Q: What does r²SCAN with HSE06 band edges give for 3C-SiC (110) contacted by LaOs2 (remark: this method failed its lab check)?
A: The Schottky barrier Φn is 0.42 eV and the Schottky barrier Φp is 1.80 eV.

Task: estimate the r²SCAN+rVV10 with HSE06 band edges result for the SnSe (010) [Cmcm]/BAsO4 (100) [I-4] heterojunction.
Answer: valence-band offset (SnSe minus BAsO4) 6.37 eV and conduction-band offset (SnSe minus BAsO4) 0.11 eV

Task: estimate the r²SCAN+rVV10 result for Tl(0001) on Si2N2O(110) (sinoite structure).
Answer: interlayer distance at the interface 2.20 Å

Task: estimate the r2SCAN result for crystalline Hf on amorphous Al2O3 with 4.5 O/nm² between them (remark: a learned potential made the glass).
Answer: Φm,vac (separated metal slab) 4.084 eV and unrelaxed work of adhesion 2.954 J m⁻²

Task: estimate the r2SCAN result for Sb3Sc/amorphous HfSiO4 (remark: a learned potential made the glass).
Answer: Φm,vac (separated metal slab) 3.535 eV and unrelaxed work of adhesion 0.988 J m⁻²

Task: estimate the HSE06 with r²SCAN's spin-orbit shift result for In2Se3-tet/In2Se3-oct bilayer (remark: unreliable, as it has next to no gap).
Answer: calculated band gap Eg of In2Se3-oct 1.504 eV and calculated band gap Eg of In2Se3-tet 1.504 eV

Task: estimate the r²SCAN+rVV10 result for Co (0001) on MgTiO3 (10−14) (ilmenite type).
Answer: interlayer distance at the interface 1.44 Å

Q: What does r²SCAN+rVV10 give for CuSbS2 (100) [Pnma]/Na2HgO2 (001) [I4/mmm]?
A: The ideal work of separation is 0.39 J m⁻², the minimum interfacial distance is 2.00 Å and the interface dipole potential is 1.73 eV.